First-principles data

loss of one Br atom from adsorbed MoBr4 to the Mo(110) surface, leaving MoBr3* and Br*, at a bromine precoverage of 5.3 atoms per nm², lateral cell area: 1.12 nm² by harmonic transition-state theory on r2SCAN+rVV10//rev-vdW-DF2 (remark: the same calculation in rev-vdW-DF2 missed its lab check on clean surfaces' barriers; the barrier may be too high, as the path starts above the reactants' lowest state; no saddle, and the path may rise further) => log10 of the unblocked reaction probability per gas-surface encounter at 300 °C (no blocking by the layer) 0.0
reaction Ru(Me-amd)2(CO)2* → Ru(CH3NC(CH3)NCH2)(Me-amd)(CO)2* + H* on Ru(0001) precovered with 5.0 O per nm², 1.59 nm² cell, Me-amd: N,N'-dimethylacetamidinate by harmonic transition-state theory on RPBE//rev-vdW-DF2 (remark: may be too fast, as any rise to the separated fragments isn't counted) => log10 of the unblocked reaction probability per gas-surface encounter at 300 °C (no blocking by the layer) -21.9